LAK with a full core hole on r²SCAN geometries predicts that an O atom (neighbours Zn at 1.97 Å (which has 4 O), Zn at 2.04 Å (3 O), Zn at 2.07 Å (4 O), In at 2.13 Å (5 O); 2.78 Å from the defect) at an O vacancy (charge 0; the missing O was bonded to 1 Ga and 2 Zn; nearest metals Zn at 1.6 Å, Ga at 1.7 Å, Zn at 1.8 Å, Zn at 2.7 Å and Zn at 3.3 Å) in amorphous InGaZnO4 (1 eV smearing, energy calibration from the experimental ZnO peak position) (remark: not checked against measurements; a learned potential made the glass) has an oxygen K-edge photoabsorption cross section at peak 1 of 5 of 1.02 Mb, a peak absorption cross section at the oxygen K edge (2nd peak out of 5) of 1.04 Mb, an O K-edge XANES intensity at the top of peak 3 of 5 (as a cross section) of 0.81 Mb, an O K-edge absorption cross section at the 4th of 5 peaks of 0.41 Mb and an O K-edge absorption cross section at the 5th of 5 peaks of 0.43 Mb.